DFT results

SbPO3F4 (P3m1) was studied in r2SCAN+D4, where its average volume per atom equals 13.4 A^3/atom. NaFeSe2 (C2/c) was studied in r2SCAN, where its average volume per atom equals 24.6 A^3/atom.